| Compound | Symmetry | Functional | Remark | E$_{f}$ [eV per atom] | lab value |
|---|---|---|---|---|---|
| Co$_{2}$Te | Cmcm | r2SCAN+rVV10 | doubtful: it includes the strain energy of another functional's geometry | 0.02 | - |
| TaRhCu$_{4}$ | F$\bar{4}$3m | RPA@r2SCAN | - | -0.11 | - |
| ordered HgS$_{0.6}$Se$_{0.4}$ | Cm | SevenNet-0 (machine-learned potential) | - | -0.16 | - |
| Hf$_{5}$N$_{4}$ | I4/m | DFT (PBEsol) | - | -1.80 | - |
| CaLaN | P4/nmm | r2SCAN meta-GGA | - | -0.83 | - |
| InBN$_{2}$ | C2/m | SevenNet-0 (machine-learned potential) | doubtful: it includes the strain energy of another functional's geometry | -0.09 | - |
| CuHgInTe3 | Cm | r2SCAN meta-GGA | - | -0.31 | - |
| ordered PbZnS$_{1.5}$Te$_{0.5}$ | Amm2 | PET-MAD-S 1.6 (machine-learned potential) | - | -0.56 | - |
| ScMnGe | Pnma | r2SCAN meta-GGA | not the ground state | -0.68 | - |
| Zr3Ga2 | P4/mbm | r2SCAN meta-GGA | - | -0.62 | - |
| Sc$_{3}$Ti$_{5}$P$_{8}$ | R$\bar{3}$m | r2SCAN meta-GGA | - | -1.39 | - |
| PtTi | P4/mmm | PET-OMAD-S (machine-learned potential) | - | -0.93 | - |
| AgAuAl2O4 | C2 | rev-vdW-DF2 | - | -1.81 | - |
| TaTi2O6 | P-31c | DFT (PBEsol) | - | -2.97 | - |
| La$_{5}$Nb$_{2}$O$_{12}$ | C2/m | vdW-DF-cx | doubtful: it includes the strain energy of another functional's geometry | -3.47 | - |
| Ni$_{2}$Cu$_{5}$ | R$\bar{3}$m | optPBE-vdW | - | 0.01 | - |
| Sr$_{4}$Ag$_{3}$Sn | Pmm2 | r2SCAN meta-GGA | - | -0.40 | - |
| Rb$_{6}$OSe$_{2}$ | P$\bar{3}$m1 | WC | doubtful: it includes the strain energy of another functional's geometry | -1.19 | - |
| CoCuAl | Imma | MACE-MPA-0 (machine-learned potential) | - | -0.06 | - |
| LaCrH$_{6}$ | R$\bar{3}$m | DFT (PBEsol) | - | -0.23 | - |
| TiAu$_{4}$Zn$_{3}$ | I4$_{1}$/amd | SG4 | - | -0.26 | - |
| Hf$_{3}$Mo$_{4}$N$_{7}$ | C2/m | HSE06 hybrid DFT | - | -0.86 | - |
| BeHgCuS$_{3}$ | Imm2 | PET-OMat-S (machine-learned potential) | - | -0.38 | - |
| KCdCO$_{3}$F | P$\bar{6}$m2 | SevenNet-l3i5+D3(BJ) (machine-learned potential) | - | -1.81 | - |
| Co$_{5}$Ni$_{3}$ | Cmmm | r2SCAN meta-GGA | - | -0.02 | - |
| Fe$_{2}$Pt$_{2}$Ni$_{5}$ | C2/m | MACE-MPA-0 (machine-learned potential) | - | -0.07 | - |
| SrNiPdSi | P-3m1 | SOGGA | - | -0.58 | - |
| YTi$_{2}$As$_{3}$ | I4/mmm | HSE06 hybrid DFT | doubtful: it includes the strain energy of another functional's geometry | -1.09 | - |
| CuAl | R$\bar{3}$m | DFT-LDA | doubtful: it includes the strain energy of another functional's geometry | -0.11 | CuAl (C2/m): formation enthalpy = -9.8 kcal/mol, or -0.212 eV/atom (298 K) |
| C$_{12}$F$_{8}$N$_{4}$O$_{2}$ | C2/m | rVV10 | - | -0.52 | - |
| In2CuTiS4 | Amm2 | r2SCAN meta-GGA | - | -0.67 | - |
| AuAsS | Pca2$_{1}$ | DFT-LDA | doubtful: it includes the strain energy of another functional's geometry | -0.12 | - |